Simulation summary

* clean (001) surface of C54-phase TiSi2 compared with an amorphous SiO2 surface bearing 4.1 OH/nm², initial uptake of MoCl5 after the inhibitor trimethoxy(propyl)silane (100 Pa; a layer with a one-molecule gap in each cell wherever it stays), under 10 Pa of precursor: transition-state theory on r²SCAN+rVV10 (no better than guessing on published processes) (remark: this method missed its lab check on sticking probabilities; first steps on ideal surfaces, not a film's selectivity; one patch of a glass that a learned potential made; the slab has a lower form; this approach missed its lab check on selectivity; uptake on SiO2 may be too low; uptake on TiSi2(001) is rough) log10 of the uptake rate ratio, TiSi2(001) versus SiO2, 250 °C 1.0, log10 of the uptake rate ratio, TiSi2(001) versus SiO2, 400 °C 1.8, log10 of the uptake rate ratio, TiSi2(001) versus SiO2, 550 °C 2.2